At the r2SCAN level, hexagonal LaMgNi8B2 (P6/mmm) shows a CIELAB lightness L* of 83, a CIELAB a* (+ red, − green) of -1, a b* value of 8 and a chroma C* of 8.

At the r²SCAN+rVV10 level, K3Pu3SnS8 (R-3m) shows an electric field gradient Vzz at K of -1.80 ×10²¹ V/m², a (Vxx − Vyy)/Vzz at the K site of 0.10, a magnitude of the K quadrupole coupling constant of 2.62 MHz, a highest-frequency K NQR line of 1.31 MHz, an electric field gradient Vzz at Sn of -0.92 ×10²¹ V/m² and a (Vxx − Vyy)/Vzz at the Sn site of 0.00.

At the r2SCAN level, monoclinic FeCo3Pt (P2_1/m) shows a mean Bader charge on iron atoms of 0.53 e, a mean Bader charge on cobalt atoms of 0.11 e and a mean Bader charge on platinum atoms of -0.85 e.

At the r²SCAN+rVV10 level, hexagonal WMo3Te2S6 (P-6m2) shows a W 5d electron count per atom (filled states) of 4.9, a Mo 4d electron count per atom (filled states) of 5.2, a DOS-weighted average of E − EF over occupied Mo 4d states of -3.80 eV, a Te 5s electron count per atom (filled states) of 1.8, a DOS-weighted average of E − EF over occupied Te 5s states of -11.72 eV and a Te 5p electron count per atom (filled states) of 4.0.

According to r²SCAN+rVV10, SnGe2Se3 (P3m1) has a VB1–VB2 splitting of 0.53 eV.

At the r2SCAN level, cubic NaBaTbWO6 (F-43m) shows a CBM effective mass of 0.67 m_0.

At the r²SCAN+rVV10 level, tetragonal Cs2ZnPdCl6 (I4/mmm) shows a mean Bader atomic volume of cesium of 35.6 Å3, a mean Bader atomic volume of zinc of 11.4 Å3, a mean Bader atomic volume of palladium of 17.1 Å3 and a mean Bader atomic volume of chlorine of 28.2 Å3.

At the r2SCAN level, trigonal K2NaH3 (P-3m1) shows a volume of 19.5 A^3/atom.